gas-phase abstraction ScCp2Cl + SiH3 → ScCp2 + SiH3Cl by transition-state theory with Eckart tunneling on ωB97M-V//ωB97X-D3(BJ) (remark: not checked against measurements; overstated, as the saddle lies below the reactants) → log₁₀ reaction probability per collision (100 °C, high-pressure limit) -2.9, log₁₀ reaction probability per collision (200 °C, high-pressure limit) -3.3, log₁₀ reaction probability per collision (300 °C, high-pressure limit) -3.6, log₁₀ reaction probability per collision (400 °C, high-pressure limit) -3.9